Simulation summary

With SCAN, we obtain for RbMnSe2 in I-4m2 an average volume per atom of 28.0 Å3/atom. With GW (G0W0 from r²SCAN), we obtain for C2N2Te3 in Pnma (external pressure of 1 GPa) a calculated bandgap energy of 2.86 eV.